compound & case & method & remark & ¹⁷O NMR quadrupolar coupling parameter C_Q [MHz] & quadrupolar asymmetry \\
\hline
low-density non-crystalline InGaZnO$_4$ (mass density 5.53 g/cm³) & O atom (bonded to 1 In, 1 Ga and 1 Zn; 2.74 Å from the defect) at an O vacancy holding one H (charge -1; as H on metal; the missing O was bonded to 2 In and 1 Ga; nearest metals Ga at 2.0 Å, In at 2.6 Å, In at 2.9 Å, Ga at 2.9 Å and Zn at 3.3 Å) & r2SCAN & such values missed their lab check; a learned potential made the glass; metals trap two of the electrons, and in HSE06 such forms are almost never as stable as charge +1 & -3.41 & 0.83 \\